{"compound": "(100) Ca2CdAsSb surface", "space_group": "Cmc2_1, No. 36", "system": "thickness t = 8.8 Å", "method": "r²SCAN", "electron affinity [eV]": 2.9}
{"compound": "geikielite (MgTiO3)", "space_group": "R-3", "system": "Cu substituting for Ti, 1 in 14", "method": "PBEsol+DMFT", "largest lasting moment of a d shell in the paramagnet [μB]": 0.516, "largest instantaneous moment of a d shell [μB]": 0.994}
{"compound": "Y7Rh3", "space_group": "P63mc", "system": "Zr substituting for Y (site 1 of 3), 1 in 28", "method": "PBEsol", "density of states within about 0.4 eV of the Fermi level [states/eV per atom]": 1.093}
{"compound": "SnSi6C", "space_group": "Cm", "system": "(010) surface, 9.1 Å film", "method": "rev-vdW-DF2", "work function [eV]": 4.8}
{"compound": "(100) Y2Co2Zn surface", "space_group": "Immm, No. 71", "system": "thickness t = 4.0 Å", "method": "PBEsol", "surface energy [J/m2]": 1.4}
{"compound": "IrB3", "space_group": "P63/mmc", "system": "(11-20) surface, 7.3 Å film", "method": "PBEsol", "theoretical band gap [eV]": 0.0}
{"compound": "antifluorite Mg2C", "system": "Pd_Mg defect, x_Pd = 3.85%", "method": "TASK", "net spin moment of the cell [μB]": 2.001, "largest spin moment on one atom [μB]": 0.406}
{"compound": "Zn3STe2", "space_group": "P6_3mc, No. 186", "system": "neutral H_i defect, 36-site supercell, all Δμ = 0 relative to the elemental phases", "method": "HSE06", "defect formation energy [eV]": 1.6}